Simulation summary

Task: estimate the HSE06 result for the (11-20) facet of BeHfSi [P63/mmc] (9.2-Å-thick slab) (remark: doubtful: the run may have ended in a false, metastable or unconverged electronic or spin state).
Answer: work function 4.75 eV

Q: What does r2SCAN+rVV10 give for the (001) facet of FeAl5 [Pmma] (20.8-Å-thick slab)?
A: The work function is 4.41 eV.

Q: What does rVV10 give for a sheet of SnSb3Te6 [Cm] (2 layers)?
A: The work function is 5.09 eV.

Task: estimate the PBEsol result for the (100) facet of CaPdAgSi2 [I-4m2] (6.3-Å-thick slab).
Answer: work function 4.19 eV

Q: What does r2SCAN+rVV10 give for the (110) surface of MgTaNi2 [P4/mmm] (8.7 Å film)?
A: The work function is 4.28 eV.

Task: estimate the HSE06 result for the (100) facet of Ba2Sr3Pd [Immm] (8.8-Å-thick slab).
Answer: work function 2.47 eV

Task: estimate the r2SCAN result for the (100) facet of Sr2Ga3 [Fdd2] (13.0-Å-thick slab).
Answer: work function 2.53 eV

Q: What does PBEsol give for the (101) facet of Nb2Rh [I4/mcm] (8.0-Å-thick slab)?
A: The work function is 4.37 eV.

Task: estimate the r2SCAN result for the (11-20) facet of Au3AgZn4 [R-3m] (11.0-Å-thick slab).
Answer: work function 4.68 eV

Task: estimate the PBEsol result for the (11-20) facet of Cr2TaNbC4 [R-3m] (6.1-Å-thick slab).
Answer: work function 4.48 eV

Task: estimate the HSE06 result for the (001) facet of Cu7GaAl4 [P-1] (6.3-Å-thick slab).
Answer: work function 4.55 eV

Q: What does r2SCAN+SOC give for the (110) surface of Ir3Rh2 [I4/mmm] (7.6 Å film)?
A: The work function is 5.42 eV.

Q: What does WC give for the (100) facet of La2Sb [I4/mmm] (4.6-Å-thick slab)?
A: The work function is 1.94 eV.

Task: estimate the LDA result for the (10-10) facet of Sc6ZnTe2 [P-62m] (13.3-Å-thick slab).
Answer: work function 3.58 eV

Task: estimate the HSE06 result for the (110) facet of La4YIn5 [P4/mmm] (5.4-Å-thick slab).
Answer: work function 2.97 eV

Task: estimate the r2SCAN result for a (10-11)-oriented slab of BaGa3 (≈7 Å thick, Ga → Ge substitution at the outermost Ga sites).
Answer: work function 3.43 eV

Q: What does r2SCAN+rVV10 give for the (11-20) surface of IrCo2Ni [P-6m2] (5.2 Å film)?
A: The work function is 4.72 eV.

Task: estimate the HSE06 result for the (11-20) facet of V3Ru3Ga2 [R3m] (4.2-Å-thick slab).
Answer: work function 4.47 eV

Q: What does HISS give for the (110) facet of TaNbCrFe [P4mm] (6.5-Å-thick slab)?
A: The work function is 4.75 eV.

Q: What does HSE06 give for the (100) surface of Y4ZnGa3 [Imm2] (4.0 Å film)?
A: The work function is 2.67 eV.

Q: What does PBEsol give for the (100) surface of Hf4TaN4 [I4/m] (14.0 Å film)?
A: The work function is 2.83 eV.

Q: What does HSE06 give for the (010) facet of Pd4CuSn [C2/m] (8.6-Å-thick slab)?
A: The work function is 4.34 eV.

Q: What does N12-SX give for the (11-20) facet of ScInAl [P-6m2] (13.9-Å-thick slab)?
A: The work function is 4.12 eV.

Task: estimate the BEEF-vdW result for a (110) film of Ti2VSn (about 12 Å thick (on the ordered crystal's own axes), with Ge for the outermost Sn) (remark: doubtful: the cells may be in different spin or electronic states, so their differences needn't come from the stated change).
Answer: work function 4.31 eV